Calculated properties

With a mean-field microkinetic model on rev-vdW-DF2 (worse than guessing on published processes), we obtain for thermal ALD of Mo on Mo(110) from Mo(acac)3, then O3, then H2 (doses: 10 Pa for 2 s then 100 Pa for 10 s then 100 Pa for 10 s, with 5 s purges, acac: acetylacetonate) (remark: this model missed its lab check; the precursor already loosens a ligand as it lands; the model has no sink for the precursor's carbon, so any that stays limits growth; saturation is unsure, as dense layers rebuild the surface; self-limited growth, with solid MoO2 favoured) a net Mo growth per cycle (400 °C) of 1.4 atoms/nm².